{"formula": "Ba5Al6", "sg": "P-6m2", "case": "K substituting for Ba (5-fold site), 1 in 15", "xc": "r2SCAN", "density of states within about 0.4 eV of the Fermi energy [states/eV per atom]": 0.616}
{"formula": "Ag6InAl", "sg": "No. 123", "case": "neutral Al vacancy, cell size N_atoms = 32", "xc": "HSE06", "density of states within about 0.4 eV of the Fermi energy [states/eV per atom]": 0.271}
{"formula": "CoPd2Ni9", "sg": "P4/mmm", "case": "neutral Pd vacancy, 48-atom cell", "xc": "PBEsol", "density of states within about 0.4 eV of the Fermi energy [states/eV per atom]": 1.431, "spin polarization near the Fermi level [%]": -64.58, "total magnetic moment per cell [Bohr magnetons]": 32.71, "maximum site-projected spin moment [Bohr magnetons]": 1.858}
{"formula": "Pd2Si", "sg": "P31m", "xc": "rMS-RPBEl", "density of states within about 0.4 eV of the Fermi energy [states/eV per atom]": 0.218}